rev-vdW-DF2//r²SCAN+rVV10 run on (2×1)-reconstructed Ge(100) carrying one H on every dimer atom and 0.8 adsorbed HF/nm², reaction HF(g) → HF(surface, split or whole), cell area 1.28 nm² (remark: r2SCAN+rVV10 missed its lab check on metals; a rebuilt layer, which a real surface needn't reach) finished: coverage-averaged reaction energy, 0 → this coverage = -0.30 eV